When a two-dimensional (2D) nanosheet of gamma-GaSe (1 layer thick) is calculated with PBE+D3(BJ), the cleavage energy is 0.30 J/m2.
We ran r2SCAN on the (010) surface plane of orthorhombic scandium indium nitride (Sc3In2N5) (space group Immm) (4.5 Å thin film) and found that its specific surface energy is 1.12 J/m2.
When the (100) surface plane of orthorhombic gallium aluminum arsenide (Ga4AlAs5) (space group Imm2) (4.0 Å thin film) is calculated with r2SCAN+D3(BJ) (remark: doubtful: it includes the strain energy of another functional's geometry), the specific surface energy is 0.73 J/m2.
We ran PBEsol on the rhombohedral Mg2SSe(11-20) surface (space group R-3m) (3.8 Å thin film) and found that its specific surface energy is 0.66 J/m2.
We ran PBE on the (11-20) surface of In2Ga3As5 (space group R3m) (8.4 Å film) and found that its specific surface energy is 0.45 J/m2.
When the (101) surface plane of tetragonal zirconium silicide (Zr2Si) (space group I4/mcm) (4.1 Å thin film) is calculated with PBEsol, the density of states within about 0.2 eV of the Fermi energy is 1.057 states/eV per atom.
We ran r2SCAN+rVV10 on ScLaBiFeO6 (space group R3) (remark: not the ground state; doubtful) and found that its directionally averaged hole effective mass (harmonic mean) is 1.891 m_e.
When monoclinic InB2N3 (space group Cm) is calculated with PBEsol, the theoretical energy band gap is 2.39 eV.
We ran PBEsol on the (010) surface plane of monoclinic scandium indium aluminum nitride (Sc3InAlN5) (space group Cm) (4.5 Å thin film) and found that its mean nearest-neighbour distance is 2.105 Å, its film thickness (nucleus to nucleus) is 2.384 Å and its shortest interatomic contact is 2.005 Å.
When rhombohedral scandium aluminum indium oxide (Sc2AlInO6) (space group R3) is calculated with PBEsol, the directionally averaged hole effective mass (harmonic mean) is 1.624 m_e.
When a two-dimensional (2D) nanosheet of rhenium chromium molybdenum oxide (Re2CrMoO12) is calculated with RPBE, the net spin moment is 0.06 μB/atom.
When a sheet of 2H-WTe2 (space group P63/mmc) (3 layers) is calculated with PBE0@PBE, the theoretical lowest direct bandgap is 2.195 eV.